DFT results

With r2SCAN+rVV10, we obtain for PbSiC2 in Pmm2 (under an applied pressure of 0.5 GPa) a V/N of 15.5 Å3/atom.
Calculations on Rn in P6_3/mmc with HSE06+BSE yield an exciton binding energy (lowest direct state) of 1.145 eV, a lowest dipole-allowed exciton energy of 4.926 eV and a n at 589 nm including e–h interaction of 1.716.
With DFT-r2SCAN, we obtain for gamma-TaNO (under +2.25% shear between [100] and [010]) (remark: doubtful) an orientationally averaged effective hole mass (harmonic average) of 1.140 m₀.
With rSCAN, we obtain for LiBaCoH6 in F-43m a calculated bandgap energy of 2.24 eV.
Calculations on La6C2BiSb in Fm-3m with DFT-r2SCAN yield an incompressibility of 66 GPa.
With PET-OMat-S (machine-learned potential), we obtain for HfSiSe in P4/nmm (+2% biaxial strain in the (100) plane) (remark: without LO-TO splitting) an ω_max(Γ) of 323 cm^-1.
Calculations on C6H9N3S2 in P2_1 with HSE06+D3(BJ) yield a CBM effective mass of 1.69 m₀.
With vdW-DF2, we obtain for stannite Cu2CdGeSe4 in I-42m a formation energy from the elements of -0.36 eV atom⁻¹.
With DFT-HSE06, we obtain for TaZnAl2 in I4/mmm a calculated bandgap energy of 0.00 eV.
Calculations on Cr6FeCoB4 in Amm2 (-1.6% biaxial strain in the (001) plane) with DFT-PBEsol yield a mean density of states in a window of roughly ±0.4 eV centred on E_F of 0.746 states/eV per atom, a ΔE vs. the undeformed cell of 9.444 meV/atom and an average in-plane stress (tensile positive) of -10.76 GPa.
With RPA@r2SCAN, we obtain for Ni4CoAl5 in P4/mmm a formation energy from the elements of -0.58 eV atom⁻¹.
Calculations on ScO3 in Cmcm with DFT-PBEsol yield a formation energy from the elements of -2.06 eV atom⁻¹.
With DFT-r2SCAN, we obtain for Sc3In2N5 in Immm a lowest Γ-point phonon frequency excluding acoustic modes (imaginary reported as negative) of 112.1 cm^-1.
Calculations on InYTe2 in P4/mmm with DFT-PBEsol yield a mean density of states in a window of roughly ±0.4 eV centred on E_F of 0.417 states/eV per atom.
Calculations on HgZn4S3Se2 in Imm2 with AM05 yield a calculated bandgap energy of 0.83 eV.
With r2SCANh, we obtain for GeSeS in P2/m a calculated smallest direct gap of 0.622 eV.